First-principles data

Formula & Space group & Case & Method & Heat of formation [eV/atom] & lab value \\
\hline
Ni2SbP & Pmmn & - & r²SCAN+rVV10 & -0.34 & - \\
LaPtAu & P$\bar{6}$2m & - & r2SCAN & -0.92 & - \\
GaCrGeS$_5$ & P1 & - & r²SCAN+rVV10 & -0.72 & - \\
LaV$_3$SiBi & P$\bar{6}$m2 & - & r2SCAN & -0.20 & - \\
Co$_2$Al$_2$S$_5$ & I$\bar{4}$ & - & r²SCAN+rVV10 & -0.90 & - \\
TaPt$_2$ & Cmcm & - & r2SCAN & -0.68 & - \\
LaMn$_3$AlN$_4$ & P$\bar{1}$ & - & r2SCAN & -0.97 & - \\
rhombohedral germanium selenide & - & - & optB86b-vdW & -0.25 & GeSe (Pnma): formation enthalpy = -50.3 kJ/mol, or -0.26066 eV/atom (298.15 K) \\
WMoN$_4$ & Pc & spin-paired calculation & r2SCAN & -0.16 & - \\
CoGa$_2$O$_5$ & C2/m & - & r²SCAN+U & -1.69 & - \\
BaHf$_5$Sn$_3$ & Pmmm & - & r2SCAN & -0.34 & - \\
TiNb$_2$O$_4$ & P$\bar{1}$ & - & r²SCAN+U & -2.68 & - \\
CaAg$_2$HfO$_4$ & C2/c & - & r2SCAN & -2.32 & - \\
K$_{3}$Sb$_{2}$Sm & Cmce, No. 64 & spin polarisation off & r²SCAN+rVV10 & -0.78 & - \\
MoMnCo$_2$ & F$\bar{4}$3m & - & r2SCAN & 0.15 & - \\
YTi7O12 & C2/c & - & r²SCAN+U & -3.22 & - \\
Zn$_2$BeWN$_4$ & I$\bar{4}$ & - & r2SCAN & -0.59 & - \\
NbBO4 & I41/a & - & r2SCAN & -2.60 & - \\
spinel Y$_2$MgS$_4$ & Fd$\bar{3}$m & - & HSEsol & -2.14 & - \\
W5Be4B4 & I4/mmm & - & r2SCAN & -0.17 & - \\
Mn$_3$ZnN & P2$_1$/m & - & r2SCAN & -0.33 & - \\
Th$_4$CoPd$_{14}$In & C2/m & - & PBEsol & -0.78 & - \\
Mg$_3$(BO$_3$)(CO$_3$)(OH) & Cm & - & HSE06 & -2.27 & - \\
IrI2Br2 & C2/m & - & r²SCAN+rVV10 & -0.16 & - \\
Cu$_6$B$_{12}$O$_{25}$ & P1 & - & r²SCAN+U & -2.07 & - \\
β-lithium gallate & - & - & r2SCAN & -2.22 & - \\
CuCF6 & P21 & - & r²SCAN+rVV10 & -1.95 & - \\
Zr$_3$Ni$_4$Bi$_4$ & P$\bar{4}$3m & - & r2SCAN & -0.41 & - \\
Ti$_3$MoAl$_2$ & P4/mmm & - & r2SCAN & -0.37 & - \\
Cr$_2$V$_3$N$_3$ & I4/mmm & spin-paired calculation & r2SCAN & -0.85 & - \\
CuSiO & P1 & - & r2SCAN & -1.46 & - \\
LaScSnO$_5$ & Pbam & - & r²SCAN+rVV10 & -3.15 & - \\